First-principles data

Mo3Si (Pm-3n), Br trapped at a vacancy of Si, Br next to 12 Mo / PBEsol on rescaled r2SCAN geometries (remark: not checked against measurements; the small cell strains the interstitial, raising its energy) / Eb of interstitial Br to the vacancy (no ZPE, Eb > 0 for attraction): 8.29 eV / Br–vacancy binding energy (relative to interstitial Br, positive for attraction, with r2SCAN ZPE correction): 8.32 eV
CW (P6̄m2), bound Br–vacancy pair, with the vacancy on the C site,, Br adjacent to 6 W and 8 C / r2SCAN+rVV10 on rescaled r2SCAN geometries (remark: not checked against measurements; the small cell strains the interstitial, raising its energy) / Eb of interstitial Br to the vacancy (no ZPE, Eb > 0 for attraction): 7.68 eV / Br–vacancy binding energy (relative to interstitial Br, positive for attraction, with r2SCAN ZPE correction): 7.68 eV
Al₃Ti (I4/mmm), bound Br–vacancy pair, with the vacancy on the Al site,, most stable Al vacancy site, Br with 4 Ti and 8 Al neighbors / RPBE on rescaled r2SCAN geometries (remark: not checked against measurements) / Eb of interstitial Br to the vacancy (no ZPE, Eb > 0 for attraction): 4.81 eV / Br–vacancy binding energy (relative to interstitial Br, positive for attraction, with r2SCAN ZPE correction): 4.80 eV